First-principles data

| Crystal | Theory | dTS(Mo-C), breaking bond [Å] | C···H distance in the TS geometry (bond making) [Å] | ν_imag of the transition state (magnitude, slab frozen) [cm^-1] | Bader charge on the adsorbate in the transition state (net) [e] | Zero-point energy contribution to the forward activation barrier [eV] |
|---|---|---|---|---|---|---|
| step in which adsorbed MoO₂(CH₃)Br and adsorbed H react to give adsorbed MoO₂Br and adsorbed CH₄ on Mo(111) | rev-vdW-DF2 | 2.34 | 1.59 | 1020 | -1.94 | 0.02 |